First-principles data

Compound	Symmetry	System	Functional	Remark	Result
Zn6TiO8	Fm-3m, cubic	+1.5% [111] uniaxial strain, lateral dimensions fixed	GGA-PBEsol	-	energy difference ΔE with respect to the unstrained lattice 1.765 meV per atom; uniaxial normal stress (compression negative) 3.612 GPa
Sc2InAlN4	Cmmm	-2% biaxial strain in the (100) plane	GGA-PBEsol	-	energy difference ΔE with respect to the unstrained lattice 13.41 meV per atom; average in-plane stress (tensile positive) -9.940 GPa
Al2CS	P-4m2, tetragonal	sheared by +2.25% between the [001] and [110] axes	MS2	-	energy difference ΔE with respect to the unstrained lattice 2.028 meV per atom; shear stress τ 2.018 GPa
HgTl2PbBr4	C2/m, monoclinic	biaxial ε∥ = -2.25%, (010) plane	PET-OMat-S (machine-learned potential)	-	energy difference ΔE with respect to the unstrained lattice 2.398 meV per atom; average in-plane stress (tensile positive) -0.471 GPa
PbCO2Cl	C2/m, monoclinic	biaxial ε∥ = +1%, (010) plane	GGA-PBEsol	-	energy difference ΔE with respect to the unstrained lattice 0.774 meV per atom; average in-plane stress (tensile positive) 0.739 GPa
Nb3Ru4Cu	I4/mmm, tetragonal	biaxial ε∥ = -3.6%, (001) plane	r²SCAN	-	energy difference ΔE with respect to the unstrained lattice 46.63 meV per atom; average in-plane stress (tensile positive) -13.21 GPa
PtS2Cl2	C2/m, monoclinic	uniaxial [010] strain of +1.6%	vdW-DF-cx	-	energy difference ΔE with respect to the unstrained lattice 1.645 meV per atom; uniaxial normal stress (compression negative) 1.591 GPa
rock-salt aluminum nitride	-	under biaxial strain of +2.4% in the (001) plane, other dimensions fixed	MEAM (force field)	-	energy difference ΔE with respect to the unstrained lattice 17.77 meV per atom; average in-plane stress (tensile positive) 12.70 GPa
Ag2In2SeS3	C2, monoclinic	biaxial ε∥ = +1.5%, (001) plane	LDA	-	energy difference ΔE with respect to the unstrained lattice 2.201 meV per atom; average in-plane stress (tensile positive) 0.980 GPa
ScGa2Al2N5	R3m	+0.5% biaxial strain in the (0001) plane	PET-OMat-S (machine-learned potential)	-	energy difference ΔE with respect to the unstrained lattice 0.680 meV per atom; average in-plane stress (tensile positive) 1.847 GPa
ScGaAl2N4	Cmmm	+0.75% uniaxial strain along [100]	GGA-PBEsol	-	energy difference ΔE with respect to the unstrained lattice 0.613 meV per atom; uniaxial normal stress (compression negative) 2.774 GPa
AgZn2InSe4	I-42m, tetragonal	biaxial ε∥ = -1.5%, (001) plane	GGA-PBEsol	-	energy difference ΔE with respect to the unstrained lattice 2.057 meV per atom; average in-plane stress (tensile positive) -0.900 GPa
ScAl5N6	P-4m2, tetragonal	biaxial ε∥ = +0.8%, (110) plane	GGA-PBEsol	-	energy difference ΔE with respect to the unstrained lattice 0.957 meV per atom; average in-plane stress (tensile positive) 1.789 GPa
SrCaSc4O8	F-43m, cubic	biaxial ε∥ = +2.25%, (110) plane	rigid-ion Morse (force field)	-	energy difference ΔE with respect to the unstrained lattice 8.642 meV per atom; average in-plane stress (tensile positive) 4.444 GPa
CdAs2 (cadmium diarsenide)	I4122, tetragonal	biaxial ε∥ = -4.5%, (110) plane	PET-OMat-S (machine-learned potential)	-	energy difference ΔE with respect to the unstrained lattice 28.51 meV per atom; average in-plane stress (tensile positive) -4.061 GPa
MgAg2Al2	C2/m, monoclinic	biaxial ε∥ = +2.4%, (001) plane	LDA	doubtful	energy difference ΔE with respect to the unstrained lattice 5.697 meV per atom
PtSSe	C2/m, monoclinic	biaxial ε∥ = +2.4%, (100) plane	optPBE-vdW	-	energy difference ΔE with respect to the unstrained lattice 12.95 meV per atom; average in-plane stress (tensile positive) 3.806 GPa
HgZn5S4Te2	R3, rhombohedral	sheared by +1.5% between the [11-20] and [0001] axes	r²SCAN	-	energy difference ΔE with respect to the unstrained lattice 0.366 meV per atom; shear stress τ 0.333 GPa
Ag2CdSiS4	Pmn21	+2.4% shear strain between [010] and [100]	r²SCAN	-	energy difference ΔE with respect to the unstrained lattice 0.552 meV per atom; shear stress τ 0.331 GPa
Al6P3AsSb2	P3m1, trigonal	uniaxial [0001] strain of +0.5%	PET-MAD-S 1.6 (machine-learned potential)	-	energy difference ΔE with respect to the unstrained lattice 0.231 meV per atom; uniaxial normal stress (compression negative) 0.641 GPa
CaMg2Sb2	P-3m1, trigonal	biaxial ε∥ = +3%, (0001) plane	LDA	-	energy difference ΔE with respect to the unstrained lattice 13.74 meV per atom; average in-plane stress (tensile positive) 2.805 GPa
Pt2Mo-type VNi2	Immm	-2.4% biaxial strain in the (001) plane, other dimensions held	MEAM (force field)	doubtful: it relaxed to a cell whose proportions differ from the given one's by over 8%	energy difference ΔE with respect to the unstrained lattice 21.81 meV per atom; average in-plane stress (tensile positive) -12.68 GPa
Na4ZnAs2	R-3m, rhombohedral	biaxial ε∥ = -0.8%, (0001) plane	r²SCAN	-	energy difference ΔE with respect to the unstrained lattice 0.604 meV per atom; average in-plane stress (tensile positive) -0.462 GPa
MgZn5O6	P-3m1, trigonal	+1% [0001] uniaxial strain, lateral dimensions fixed	mBEEF	-	energy difference ΔE with respect to the unstrained lattice 1.545 meV per atom; uniaxial normal stress (compression negative) 2.550 GPa